Simulation summary

1. Ni$_3$Sn$_2$Sb (100) surface in Cmcm, no. 63, 5.9 Å film: r²SCAN E$_{surf}$ 1.29 J m-2
2. Zn5Se3Te2 in R3m, (11-20) surface, 8.2 Å film: r2SCAN+SOC (remark: doubtful: it includes the strain energy of another functional's geometry) E$_{surf}$ 0.31 J m-2
3. Ba2Ti3Se8 in C2/m, (110) surface, 13.2 Å film: r²SCAN E$_{surf}$ 0.25 J m-2
4. ordered Hf$_{0.5}$Zr$_{0.5}$TaSi (100) surface in I4mm, no. 107, 5.7 Å film: rev-vdW-DF2 (remark: doubtful: it includes the strain energy of another functional's geometry) E$_{surf}$ 2.66 J m-2
5. MgLaSn (100) surface in P4/nmm, no. 129, 4.6 Å film: HSE (remark: doubtful: it includes the strain energy of another functional's geometry) E$_{surf}$ 0.93 J m-2
6. Cd2OSe in Pnma, (100) surface, 9.0 Å film: GGA-PBEsol E$_{surf}$ 0.44 J m-2
7. Co$_2$Pd$_3$ (10$\bar{1}$1) surface in R$\bar{3}$m, no. 166, 4.6 Å film: MEAM (force field) E$_{surf}$ 1.93 J m-2
8. Ba$_3$Pd$_2$Ge$_4$ (110) surface in C2/m, no. 12, 11.9 Å film: HSE (remark: doubtful: it includes the strain energy of another functional's geometry) E$_{surf}$ 0.71 J m-2
9. Pd$_6$Cu$_5$Ge (010) surface in Cmmm, no. 65, 18.9 Å film: r2SCAN+D3(BJ)-ATM (remark: doubtful: it includes the strain energy of another functional's geometry) E$_{surf}$ 1.86 J m-2
10. trirutile ZnTa$_2$O$_6$ (001) surface, 18.3 Å film: HSE E$_{surf}$ 1.94 J m-2
11. Zr$_3$Ir$_2$PdAl$_3$ (10$\bar{1}$0) surface in P$\bar{6}$2m, no. 189, 18.5 Å film: optB88-vdW (remark: doubtful: it includes the strain energy of another functional's geometry) E$_{surf}$ 2.31 J m-2
12. CaZrO$_3$ (010) surface in Cmcm, no. 63, 10.3 Å film: r2SCAN+D3(BJ) E$_{surf}$ 1.96 J m-2
13. Fe$_3$Si (0001) surface in P6$_3$/mmc, no. 194, 8.1 Å film: HSE (remark: doubtful: it includes the strain energy of another functional's geometry) E$_{surf}$ 1.57 J m-2
14. Fe4Pt in I4/m, (110) surface, 4.6 Å film: HISS (remark: doubtful: it includes the strain energy of another functional's geometry) E$_{surf}$ 1.86 J m-2
15. CaYPt$_2$ (110) surface in P4/mmm, no. 123, 4.9 Å film: HISS+SOC (remark: doubtful: it includes the strain energy of another functional's geometry) E$_{surf}$ 0.91 J m-2
16. MnAu$_3$ (100) surface in I4/mmm, no. 139, 4.0 Å film: BEEF-vdW (remark: doubtful: it includes the strain energy of another functional's geometry) E$_{surf}$ 0.89 J m-2
17. YZrN$_2$ (110) surface in P4/mmm, no. 123, 9.4 Å film: HSE (remark: doubtful: it includes the strain energy of another functional's geometry) E$_{surf}$ 1.19 J m-2
18. Nb$_3$Si$_2$ (101) surface in P4/mbm, no. 127, 10.8 Å film: r²SCAN E$_{surf}$ 2.56 J m-2
19. Sn$_3$Ge$_4$C (11$\bar{2}$0) surface in P3m1, no. 156, 4.0 Å film: WC (remark: doubtful: it includes the strain energy of another functional's geometry) E$_{surf}$ 0.65 J m-2
20. Y$_2$Pt$_2$Bi (100) surface in P4/mbm, no. 127, 15.8 Å film: r2SCAN+SOC (remark: doubtful: it includes the strain energy of another functional's geometry) E$_{surf}$ 1.21 J m-2
21. LaPtAlSi$_2$ (100) surface in I4mm, no. 107, 13.0 Å film: rev-vdW-DF2 (remark: doubtful: it includes the strain energy of another functional's geometry) E$_{surf}$ 1.18 J m-2
22. TiHf$_2$NbC$_4$ (11$\bar{2}$0) surface in R3m, no. 160, 4.8 Å film: HSEsol (remark: doubtful: it includes the strain energy of another functional's geometry) E$_{surf}$ 4.11 J m-2
23. SrNiCuSi (11$\bar{2}$0) surface in P$\bar{6}$m2, no. 187, 10.1 Å film: GGA-PBEsol E$_{surf}$ 1.29 J m-2
24. Sc$_4$RuZnGa$_2$ (10$\bar{1}$0) surface in R$\bar{3}$m, no. 166, 4.0 Å film: HSE (remark: doubtful: it includes the strain energy of another functional's geometry) E$_{surf}$ 1.60 J m-2